First-principles data

Crystal & Space group & Method & Remark & Result \\
\hline
Ni2Bi & C2/m & r²SCAN+rVV10 & the magnetic order is undecided & net spin moment 0.4 μB per atom \\
monoclinic LiSiBO$_{4}$ & Pc, monoclinic & DD-r²SCANH & - & calculated band-gap energy 10.9 eV \\